Compound, Symmetry, Theory, Result
tetragonal VTi₃C₄, #139, DFT-PBEsol, elastic constant C33 594.8 GPa; elastic constant C44 185.7 GPa; Poisson's ratio (Hill average) 0.210; longitudinal speed of sound in a polycrystal 10.26 km/s; transverse speed of sound in a polycrystal 6.220 km/s; elastic Debye temperature 964.0 K
YRu2Ga2C, P4/mmm, DFT-HSE06, elastic constant C33 256.7 GPa; elastic constant C44 73.01 GPa; Poisson's ratio (Hill average) 0.255; longitudinal speed of sound in a polycrystal 6.230 km/s; transverse speed of sound in a polycrystal 3.571 km/s; elastic Debye temperature 477.4 K
SrLaPd2Sb2, P-3m1, DFT-r2SCAN, elastic constant C33 85.77 GPa; elastic constant C44 28.79 GPa; Poisson's ratio (Hill average) 0.332; longitudinal speed of sound in a polycrystal 3.849 km/s; transverse speed of sound in a polycrystal 1.932 km/s; elastic Debye temperature 216.3 K
rhombohedral Cs₃WO₃F₃, #146, DFT-PBEsol, elastic constant C33 34.02 GPa; elastic constant C44 13.72 GPa; Poisson's ratio (Hill average) 0.365; longitudinal speed of sound in a polycrystal 2.835 km/s; transverse speed of sound in a polycrystal 1.307 km/s; elastic Debye temperature 158.5 K
hexagonal ZrAuGe, #187, DFT-PBEsol, elastic constant C33 157.9 GPa; elastic constant C44 71.43 GPa; highest zone-centre vibration of the computed cell 219.3 cm⁻¹; Poisson's ratio (Hill average) 0.338; longitudinal speed of sound in a polycrystal 4.298 km/s; transverse speed of sound in a polycrystal 2.129 km/s
SrMgAu2Si2, P-3m1, DFT-PBEsol, elastic constant C33 88.32 GPa; elastic constant C44 34.03 GPa; Poisson's ratio (Hill average) 0.282; longitudinal speed of sound in a polycrystal 4.158 km/s; transverse speed of sound in a polycrystal 2.290 km/s; elastic Debye temperature 280.7 K
tetragonal ordered Sc₃Au₂Al₀.₅In₀.₅, #139, DFT-PBEsol, elastic constant C33 120.2 GPa; elastic constant C44 55.93 GPa; Poisson's ratio (Hill average) 0.332; longitudinal speed of sound in a polycrystal 4.201 km/s; transverse speed of sound in a polycrystal 2.108 km/s; elastic Debye temperature 261.9 K
tetragonal CaRuPtSi₂, #119, DFT-PBEsol, "elastic constant C33 223.8 GPa; elastic constant C44 78.15 GPa; Drude plasma energy (mean over directions) 4.358 eV; Drude plasma energy (in the basal plane) 4.068 eV; Drude plasma energy (along c) 4.888 eV; resistivity times mean free path, ρλ (mean over directions) 16.29 10⁻¹⁶ Ω m²"
rhombohedral CsO₃Br, #160, DFT-PBEsol, elastic constant C33 25.26 GPa; elastic constant C44 10.23 GPa; Poisson's ratio (Hill average) 0.255; longitudinal speed of sound in a polycrystal 2.704 km/s; transverse speed of sound in a polycrystal 1.552 km/s; elastic Debye temperature 190.3 K
tetragonal BaAgZnAs₂, #119, DFT-PBEsol, "elastic constant C33 70.21 GPa; elastic constant C44 17.13 GPa; Drude plasma energy (mean over directions) 3.807 eV; Drude plasma energy (in the basal plane) 3.254 eV; Drude plasma energy (along c) 4.723 eV; resistivity times mean free path, ρλ (mean over directions) 21.57 10⁻¹⁶ Ω m²"
tetragonal BaCa₂PAs, #99, DFT-PBEsol, elastic constant C33 40.86 GPa; elastic constant C44 3.47 GPa; Poisson's ratio (Hill average) 0.362
hexagonal YZn₃Al₂, #191, DFT-PBEsol, "elastic constant C33 170.0 GPa; elastic constant C44 42.65 GPa; Drude plasma energy (mean over directions) 5.186 eV; Drude plasma energy (in the basal plane) 5.085 eV; Drude plasma energy (along c) 5.384 eV; resistivity times mean free path, ρλ (mean over directions) 11.72 10⁻¹⁶ Ω m²"
YRuRhAs2, I-4m2, DFT-PBEsol, "elastic constant C33 210.9 GPa; elastic constant C44 40.53 GPa; Drude plasma energy (mean over directions) 4.044 eV; Drude plasma energy (in the basal plane) 3.359 eV; Drude plasma energy (along c) 5.148 eV; resistivity times mean free path, ρλ (mean over directions) 15.76 10⁻¹⁶ Ω m²"
hexagonal NbRu₂, #187, DFT-PBEsol, "elastic constant C33 480.3 GPa; elastic constant C44 50.76 GPa; Drude plasma energy (mean over directions) 5.944 eV; Drude plasma energy (in the basal plane) 6.667 eV; Drude plasma energy (along c) 4.135 eV; resistivity times mean free path, ρλ (mean over directions) 7.286 10⁻¹⁶ Ω m²"
tetragonal HfZr₂Al, #123, DFT-PBEsol, "elastic constant C33 164.2 GPa; elastic constant C44 86.09 GPa; Drude plasma energy (mean over directions) 3.757 eV; Drude plasma energy (in the basal plane) 3.860 eV; Drude plasma energy (along c) 3.542 eV; resistivity times mean free path, ρλ (mean over directions) 14.46 10⁻¹⁶ Ω m²"
hexagonal Ni₂CuSn, #194, DFT-PBEsol, elastic constant C33 272.9 GPa; elastic constant C44 15.80 GPa; Poisson's ratio (Hill average) 0.392; longitudinal speed of sound in a polycrystal 4.682 km/s; transverse speed of sound in a polycrystal 1.973 km/s; elastic Debye temperature 277.9 K
tetragonal BaZnGa₃, #119, DFT-PBEsol, elastic constant C33 88.17 GPa; elastic constant C44 45.39 GPa; Poisson's ratio (Hill average) 0.238; longitudinal speed of sound in a polycrystal 3.995 km/s; transverse speed of sound in a polycrystal 2.341 km/s; elastic Debye temperature 278.6 K
tetragonal CaMgSF₂, #99, DFT-PBEsol, elastic constant C33 87.06 GPa; elastic constant C44 20.88 GPa; Poisson's ratio (Hill average) 0.316; longitudinal speed of sound in a polycrystal 6.411 km/s; transverse speed of sound in a polycrystal 3.325 km/s; elastic Debye temperature 439.5 K
V2Fe, P-3m1, DFT-HSE06, elastic constant C33 388.9 GPa; elastic constant C44 165.2 GPa; Poisson's ratio (Hill average) 0.275; longitudinal speed of sound in a polycrystal 7.554 km/s; transverse speed of sound in a polycrystal 4.206 km/s; elastic Debye temperature 613.0 K
tetragonal BaCuGe₃, #107, DFT-r2SCAN, elastic constant C33 108.6 GPa; elastic constant C44 51.77 GPa; Poisson's ratio (Hill average) 0.256; longitudinal speed of sound in a polycrystal 4.223 km/s; transverse speed of sound in a polycrystal 2.419 km/s; elastic Debye temperature 289.2 K
trigonal Hf₂Ti₂C, #164, DFT-PBEsol, elastic constant C33 210.0 GPa; elastic constant C44 55.10 GPa; Poisson's ratio (Hill average) 0.261; longitudinal speed of sound in a polycrystal 4.907 km/s; transverse speed of sound in a polycrystal 2.790 km/s; elastic Debye temperature 362.1 K
hexagonal Zr₃VC₂N₂, #187, DFT-PBEsol, elastic constant C33 426.6 GPa; elastic constant C44 149.1 GPa; Poisson's ratio (Hill average) 0.264; longitudinal speed of sound in a polycrystal 8.158 km/s; transverse speed of sound in a polycrystal 4.622 km/s; elastic Debye temperature 684.5 K
tetragonal Rb₅CuO₂Te, #123, DFT-PBEsol, elastic constant C33 45.07 GPa; elastic constant C44 6.09 GPa; Poisson's ratio (Hill average) 0.314; longitudinal speed of sound in a polycrystal 3.035 km/s; transverse speed of sound in a polycrystal 1.579 km/s; elastic Debye temperature 165.9 K
trigonal ScIn₂N₃, #156, DFT-PBEsol, elastic constant C33 231.3 GPa; elastic constant C44 38.70 GPa; Poisson's ratio (Hill average) 0.345; longitudinal speed of sound in a polycrystal 5.915 km/s; transverse speed of sound in a polycrystal 2.878 km/s; elastic Debye temperature 390.0 K